Computed values

(01-12) InF3 surface, ligand transfer F* + SiCl(CH3)3 → Cl* + SiF(CH3)3, which hands Cl to a top In atom (originally bonded to 6 F), 1.17 nm^2 surface supercell by RPBE//r²SCAN+rVV10 (remark: r2SCAN+rVV10 missed its lab check on barriers; a more strongly bound state lies off this path) -> overall barrier (largest rise from any state to a later one, desorption included) 0.75 eV
dmap + HCOOH → Hdmap + HCOO, all adsorbed on Cu(111), Hdmap: 1-dimethylamino-2-propanol, dmap: 1-dimethylamino-2-propoxide by harmonic transition-state theory on r²SCAN+rVV10//rev-vdW-DF2 (remark: the same calculation in rev-vdW-DF2 missed its lab check on barriers; no saddle, as the path falls straight to the products) -> log10 of the forward rate constant in s⁻¹ (200 °C, per site at unit coverages) 11.9, log10 of the forward rate constant in s⁻¹ (300 °C, per site at unit coverages) 12.0, log10 of the forward rate constant in s⁻¹ (400 °C, per site at unit coverages) 12.0, log10 of the backward rate constant in s⁻¹ (300 °C, per site at unit coverages) 11.7
reaction Ru(CH2CHCH2)2(cod)* → Ru(CH2CHCH2)(CH2CCH2)(cod)* + H* on Ru(0001) precovered with 7.5 CO per nm², 1.59 nm² cell, cod: 1,5-cyclooctadiene by harmonic transition-state theory on r²SCAN+rVV10//rev-vdW-DF2 (remark: the same calculation in rev-vdW-DF2 missed its lab check on clean surfaces' barriers; may be too fast, as any rise to the separated fragments isn't counted) -> log10 of the forward rate constant in s⁻¹ (200 °C) 8.2, log10 of the forward rate constant in s⁻¹ (300 °C) 9.1, log10 of the forward rate constant in s⁻¹ (400 °C) 9.7
organosilicate glass (SiCOH) with CH2 as a quarter of its bridges (modelled as Si32C16O48H32), reaction Si-O + H2S → Si-SH + H-O of one molecule with one Si-O bond, at one 1.62 Å bond picked for a low product, with the attacked Si bonded to 4 O, and the leaving O to 2 Si at an angle of 131° to the bond by r²SCAN+rVV10 (remark: barely checked against measurements; the glass is a bond-switching model; probably about 0.2 eV too low, to judge by coupled cluster on molecules) -> transition-state energy (relative to the free gas and the empty glass) 2.35 eV, activation barrier (from the molecule's lowest state beside the bond) 2.79 eV
the aqueous equilibrium [In(C6H5N3)(H2O)5]³⁺ + C6H5N3 ⇌ [In(C6H5N3)2(H2O)4]³⁺ + H2O, ligand, in any protonation state: benzotriazole by LC-ωPBE-D3(BJ)/SMD//B3LYP-D4 with no outer waters (remark: the same calculation in ωB97M-V/SMD missed its lab check; the method's mean absolute error on like measurements is 10.4 log units) -> log10 of the binding constant at 25 °C 2.5
non-crystalline Ru48Al12C40, quenched from the melt by PBEsol (remark: some light atoms bonded to each other; a learned potential made the glass) -> shortest distance from Al to the nearest Al 2.58 Å, shortest distance from Al to the nearest C 2.02 Å, shortest distance from Al to the nearest Ru 2.38 Å, shortest distance from C to the nearest C 1.39 Å, shortest distance from C to the nearest Ru 1.88 Å, shortest distance from Ru to the nearest Ru 2.45 Å
β-Si3N4(0001) slab capped with 6.0 NH2/nm² and 6.0 NH/nm², etch step (*N)2(*NH)ZrF + HF(g) + H2O(g) → (*N)2ZrF2···*NH2 + H2O(g) (HF adding across the Zr-N back bond (to *NH), with H2O as the proton's relay; Zr in place of the reacting Si atom; the site also has a dative bond to *NH), supercell cross-section 1.50 nm² by HSE06-D3(BJ)//r²SCAN+rVV10 with a ωB97M-V cluster correction (remark: not checked against measurements; a proton is already shared or passed in the adsorbed state) -> co-adsorption energy of both molecules before reaction (negative if bound) -1.20 eV
bare monoclinic HfO2(001), ordered monolayer of the sulfonic acid C10H5F17O3S (R-SO3H → RSO3* + H*, R = 1H,1H,2H,2H-perfluorodecyl, H* on a surface anion), 1.9 molecules per nm², 1 per cell by optB88-vdW on rev-vdW-DF2 geometries (remark: this kind of calculation missed its lab check; such changes were mostly too negative; the surface may rebuild to a lower form; includes a rearrangement of the surface) -> change in work function on coating (the step in the vacuum level, with no band bending) -0.31 eV
glassy TiO2, one N2 molecule, at the minimum-energy site of one simulation cell, centre 2.24 Å from the closest atom of the guest-free glass, closest contact N···Ti = 2.36 Å by rev-vdW-DF2 on r²SCAN+rVV10 geometries (remark: not checked against measurements; a learned potential made the glass; bonds of the glass change) -> solution energy (from the free gas, negative if bound) 1.30 eV
reaction Ru(tmm)(CO)3* → Ru(CH2C(CH)CH2)(CO)3* + H* on Al-terminated RuAl(100) precovered with 22.3 Ru per nm², 1.61 nm² cell, tmm: trimethylenemethane by optB88-vdW//rev-vdW-DF2 (remark: the same calculation in rev-vdW-DF2 missed its lab check on clean surfaces' barriers; an adsorbed state may be short-lived; it may split as it lands; the program warned about an electronic state; the search may have missed a lower arrangement of the layer) -> activation barrier from the adsorbed reactant 0.56 eV
Si vacancy with added 3 H near the interface of HfO2/SiO2 on Si0.75Ge0.25(001) strained to Si, distance into Si0.75Ge0.25 from interface 1: 3.1 Å (upper (001) face of Si0.75Ge0.25, SiO2 overlayer) by r2SCAN (remark: one site in one model; the defect moves or rebonds away from this site; not checked against measurements) -> binding energy (positive if bound) relative to 3 separate atoms of interstitial H 6.6 Å into the Si0.75Ge0.25 (Fermi level at mid-gap of Si0.75Ge0.25) 6.65 eV, binding energy (positive if bound) relative to 3 separate atoms of interstitial H 6.6 Å into the Si0.75Ge0.25 (Fermi level at the CBM of Si0.75Ge0.25) 5.37 eV
amorphous SiO2 structure of typical density obtained via bond-switching moves, reaction Si-O + HBr → Si-Br + H-O of one molecule with one Si-O bond, one typical site, d(Si–O) = 1.61 Å, ∠Si–O–Si = 146°, attacked Si coordination 4 O, leaving O coordination 2 Si, molecule not yet present by r²SCAN+rVV10 (remark: the glass is a bond-switching model) -> Bader charge of the attacked Si 3.27 e, Bader charge of the leaving O -1.63 e